{"formula": "Pb5Sn5S6Te4", "sg": "Cm, No. 8", "xc": "r2SCAN+rVV10", "remark": "doubtful: it includes the strain energy of another functional's geometry", "heat of formation [eV per atom]": -0.5}
{"formula": "MoFe2B4", "sg": "Immm, No. 71", "xc": "PET-OMat-S (machine-learned potential)", "heat of formation [eV per atom]": -0.4}
{"formula": "PtPd2NiSi4", "sg": "Pm, No. 6", "xc": "DFT-LDA", "remark": "doubtful: it includes the strain energy of another functional's geometry", "heat of formation [eV per atom]": -0.6}
{"formula": "Cs4IrPtF12", "sg": "P-3m1, No. 164", "xc": "SevenNet-l3i5 (machine-learned potential)", "heat of formation [eV per atom]": -2.2}
{"formula": "W3NbS5Se3", "sg": "P3m1, No. 156", "xc": "optB88-vdW", "heat of formation [eV per atom]": -0.9}
{"formula": "GaN", "sg": "P6_3/mmc, No. 194", "xc": "DFT (PBE)", "remark": "doubtful: it includes the strain energy of another functional's geometry", "heat of formation [eV per atom]": 0.2, "expt.": "GaN (P63mc): formation enthalpy -37.7 kcal/mol (standard heat of formation extracted from N2 equilibrium pressure curve, equilibrium N2 pressure)"}
{"formula": "NbS2", "case": "two-dimensional (2D) nanosheet", "xc": "PET-OMat-S (machine-learned potential)", "heat of formation [eV per atom]": -1.0}
{"formula": "CaSnBi2", "sg": "P4/mmm, No. 123", "xc": "DFT (PBEsol)", "heat of formation [eV per atom]": -0.4}
{"formula": "HfZr2N3", "sg": "P2/m", "xc": "DFT (PBE)", "heat of formation [eV per atom]": -1.7}
{"formula": "Li2CaI4", "sg": "P-42m, No. 111", "xc": "DFT (PBEsol)", "heat of formation [eV per atom]": -1.5}
{"formula": "PbSnSe3", "sg": "R3m, No. 160", "xc": "TPSS", "remark": "doubtful: it includes the strain energy of another functional's geometry", "heat of formation [eV per atom]": -0.4}
{"formula": "Hg2AsI", "sg": "P3m1, No. 156", "xc": "DFT (PBEsol)", "heat of formation [eV per atom]": -0.1}